First-principles data

AgRu (Pmmn) by GGA-PBEsol → electronic density of states near the Fermi level (within about 0.4 eV) 0.985 states/eV per atom, total energy with respect to the P-6m2-ordered phase -101.7 meV/atom
Mn3CoSi4 (R3, no. 146) by GGA-PBE → electronic density of states near the Fermi level (within about 0.2 eV) 0.641 states/eV per atom, spin polarization near the Fermi level -24.81 %, highest spin moment of any atom 0.673 μB